Simulation summary

Crystal	Case	Theory	Remark	Result
α-cristobalite SiO2(101) surface with 4.9 single silanol groups per nm²	surface O atom (bonded to Si, and to Si of the adsorbate; 0.3 Å below the adsorbate-free surface's top heavy atom) beside the adsorbed product of the step O-SiH3* + H2O2 → O-SiH2(OOH)* + H2 (earlier: SiH3(NiPr2) binds at O-H and loses NiPr2 as HNiPr2), coverage 0.61 per nm²	r2SCAN ΔSCF on r2SCAN+rVV10 geometries	its lab check passed, but had no case like this; the product may have lower forms	O 1s BE (vs. E_vac of the adsorbate-free surface, one-point calibration to experiment) 538.06 eV; EB(O 1s) − EB(substrate O 1s) 0.08 eV; initial-state part of BE(O 1s) − BE(substrate O 1s) 0.03 eV; final-state contribution to the O 1s core-level shift relative to the substrate peak 0.05 eV
bare, unpassivated (-111) surface of the monoclinic polymorph of HfO2	surface O atom (bonded to 2 Hf, and to Co of the adsorbate; level with the adsorbate-free surface's top heavy atom) beside the adsorbed product of the step CCTBA → CO* + C11H10Co2O5* (CCTBA dissociates at its Co-C bond), coverage 0.76 per nm²	PBEsol ΔSCF on r2SCAN+rVV10 geometries	its lab check passed, but had no case like this; the product may have lower forms	O 1s BE (vs. E_vac of the adsorbate-free surface, one-point calibration to experiment) 535.01 eV; EB(O 1s) − EB(substrate O 1s) -0.65 eV